formula; symmetry; system; method; remark; result
Tl3TaS4; I-43m; -; r²SCAN; -; electron band mass 1.22 m0
Hg2GeS4; P-42m; temperature: 300; Boltzmann equation in PET-MAD, on a structure that the potential relaxed and DFT didn't; -; "isotropic average of the lattice thermal conductivity κl at 300 K from MLP-based BTE calculations 1.28 W m-1 K-1; κL along the highest-κL direction (BTE, MLIP, 300 K) 1.33 W m-1 K-1; phonon thermal conductivity κph in the direction where it is lowest, from the Boltzmann equation with an ML potential at 300 K 1.17 W m-1 K-1; κL anisotropy (max/min) at 300 K from the phonon BTE with an ML potential 1.14; orientation-averaged phonon thermal conductivity at 300 K excluding phonon-isotope scattering (BTE with MLIP force constants) 1.28 W m-1 K-1; avg. phonon linewidth/frequency (300 K, BTE, ML potential) 4.2 %"
NaLi3TiO4; I4/m; -; r2SCAN+rVV10; -; "mass density 2.66 g/cm³; signed distance to the hull of all other phases (positive above) 6 meV per atom; cohesive energy per atom 5.02 eV atom⁻¹"
NaGeSbTe3; P3m1; -; HSE; -; calculated VBM–CBM gap 1.1 eV
Ba4Sr2CaO7; Imm2; -; a learned potential, harmonic, on a structure that the potential relaxed and DFT didn't; -; "wavenumber of the lowest-lying q = 0 optical phonon computed with an ML potential (negative for an unstable mode) 46 cm^-1; highest Γ-point phonon frequency without LO-TO splitting (machine-learning potential) 529 cm^-1; MLIP-predicted frequency of the softest cell-doubling mode (negative for an unstable mode) 24 cm^-1; frequency of the most unstable phonon mode with a machine-learned interatomic potential (negative, or 0 if all modes are stable) 0 cm^-1; maximum phonon frequency (machine-learning potential) 573 cm^-1; first moment of the normalised phonon DOS from a machine-learned potential 197 cm^-1"
NaBaNiGa; Cmcm; wavelength: 633, thickness: 10; GGA-PBEsol; -; "minimum principal-axis plasma energy ħω_p,min 1.85 eV; principal plasma energy ratio ħω_p,mid/ħω_p,max 1; reflectance at 633 nm 54 %; plasmonic figure of merit −ε′/ε″ at 633 nm 0.45; CIELAB lightness 77; a* value -3"
ZnThTeO6; P-31c; -; HSE; -; V/N 13 Å³/atom
Zn3FeO4; I-42m; -; r²SCAN; -; calculated VBM–CBM gap 0.0 eV
CaCu2Si2; I4/mmm; -; r2SCAN, from the optical spectrum; -; Drude plasma energy ħω_p 5.95 eV
CsBi5Te8; C2/m; -; r2SCAN+rVV10; without LO-TO splitting; top zone-centre optical mode 140 cm^-1
CaPd2B2C; I4/mmm; -; r²SCAN; -; "minimum over directions of the r2SCAN phonon-limited resistivity ρ at 300 K 24.36 μΩ·cm; resistivity anisotropy ρ_max/ρ_min (r2SCAN) 1.11; phonon-limited resistivity at 77 K from the Ziman formula (r2SCAN) 2.71 μΩ·cm; temperature coefficient of the phonon-limited resistivity at 300 K in r2SCAN 0.429 % per K; r2SCAN Drude scattering time τ at 300 K 12.3 fs; r2SCAN plasma frequency 3.89 eV"
KNaSe3; Cmc21; -; GGA-PBE; -; magnetic moment per atom 0.0 μ_B/atom
KGeSiH; P63mc; -; HSE; -; calculated lowest direct bandgap 2.33 eV
GaAlN2; P3m1; -; HSE; -; "calculated lowest direct bandgap 4.24 eV; mass density 4.76 g/cm³; signed distance to the hull of all other phases (positive above) 8 meV per atom"
CsBr4Cl; P21/m; -; r2SCAN+rVV10; -; enthalpy of formation -0.8 eV atom⁻¹
CsCa(N3)Cl2; P2/m; -; r2SCAN+rVV10; -; magnetic moment per atom 0.0 μ_B/atom
Zn2P2Se6 (zinc phosphorus triselenide); R-3; -; r2SCAN+rVV10; -; "mass density 4.86 g/cm³; signed distance to the hull of all other phases (positive above) -14 meV per atom; cohesive energy per atom 3.05 eV atom⁻¹"
LiLuZnN2; P3m1; -; G0W0 with the Wannier-Mott model (from r2SCAN); -; lowest direct exciton energy (G0W0+BSE) 2.84 eV
Na2Pt2B; P4/mbm; -; GGA-PBEsol; -; magnetic moment per atom 0.0 μ_B/atom
Na2TiO3; C2/m; -; r²SCAN; without LO-TO splitting; top zone-centre optical mode 795 cm^-1
ReZn; P63/mmc; -; r²SCAN; -; enthalpy of formation 0.1 eV atom⁻¹
P4O6S4; I-4c2; -; HSE; -; calculated lowest direct bandgap 5.19 eV
MgInGaS4; I-4; -; r2SCAN+rVV10; -; "mass density 3.46 g/cm³; signed distance to the hull of all other phases (positive above) 39 meV per atom; cohesive energy per atom 3.86 eV atom⁻¹"
CsKHfO3; Cc; -; HSE; -; "calculated lowest direct bandgap 5.29 eV; calculated Eg (with SOC) 5.25 eV"